Simulation summary

When ordered Sn₀.₁₂₅Si₀.₃₇₅Ge₀.₅ [No. 6] is calculated with GFN1-xTB (tight binding) (remark: without LO-TO splitting), the ω_max(Γ) is 442 cm^-1.

We ran PET-OMat-S (machine-learned potential) on ordered MgS₀.₅Te₀.₅ [No. 156] (uniaxial strain ε = -3% along [0001]) and found that its softest optical mode frequency at q = 0 (negative if unstable) is 29.48 cm^-1.

When Ge₅Si [No. 156] (uniaxial strain ε = -0.8% along [0001]) is calculated with HSE06, the calculated minimum direct band gap is 1.058 eV.

We ran MACE-MPA-0 (machine-learned potential) on TaSnAsO₆ [No. 149] and found that its cell volume per atom is 12.4 Å³ per atom.

When ordered Mg₀.₄Cd₀.₂Zn₀.₄Se [No. 119] (lattice parameters set to Mg₂CdZn₂S₅ values) is calculated with r2SCAN, the orientationally averaged electronic relative permittivity ε_r,∞ is 5.433, the static refractive index n(0) averaged over directions is 2.331 and the optical anisotropy Δn (n_e − n_o) is -0.017.

We ran PBEsol on SrAl2O4 [P6322] (remark: doubtful) and found that its hole effective mass (harmonic mean over directions) is 2.009 m₀.

We ran r2SCAN on InTlCl₂F₄ [No. 12] (remark: without LO-TO splitting) and found that its ω_max(Γ) is 477 cm^-1.

When CuNiRhTi [No. 47] is calculated with HSE06, the electronic density of states near the Fermi level (within about 0.2 eV) is 0.180 states/eV per atom, the average Fermi velocity is 4.161 10⁵ m/s, the modulus of rigidity (Hill average) is 94.90 GPa, the E_Hill is 246.3 GPa, the Poisson's ratio (Voigt–Reuss–Hill average) is 0.298 and the longitudinal sound speed in the polycrystalline material is 6.052 km s⁻¹.

When Cd5OS4 [I-4m2] is calculated with HSE06, the calculated minimum direct band gap is 1.757 eV.

We ran PET-OMat-S (machine-learned potential) on AuNi₂Y₃ [No. 123] (lattice parameters set to Y₃Ni₂Cu values) and found that its softest optical mode frequency at q = 0 (negative if unstable) is 53.53 cm^-1.

When AlPSnS [P3m1] is calculated with optB88-vdW, the cell volume per atom is 25.0 Å³ per atom.

When ordered MgS₀.₂Se₀.₈ [No. 139] (+1.5% (001) biaxial strain) is calculated with HSE06, the calculated band gap E_g is 2.70 eV.